Computed values

[HSEsol] CuGaSi2O6 (#146) (remark: doubtful): computed widest gap near the Fermi level = 2.418 eV